* InGa4NAs4 (R3m), (11-20) slab, film thickness 3.9 Å: LDA (remark: doubtful: it includes the strain energy of another functional's geometry) γ_surf 0.6 J/m^2
* Sc2Co2Si (Immm), (100) surface, 3.8 Å film: HSE06 (remark: doubtful: it includes the strain energy of another functional's geometry) γ_surf 1.8 J/m^2
* Sc2PtSn (P21/m), (010) surface, 4.4 Å film: PET-MAD-S 1.6 (machine-learned potential) γ_surf 1.3 J/m^2
* MgZrRhIn (F-43m), (110) slab, film thickness 11.6 Å: PET-MAD-S 1.6 (machine-learned potential) γ_surf 1.2 J/m^2